* thallium(I) hexafluoroarsenate (R$\bar{3}$), biaxially strained by -3% in the (11$\bar{2}$0) plane: DFT-r2SCAN volume per atom 14.5 Å³/atom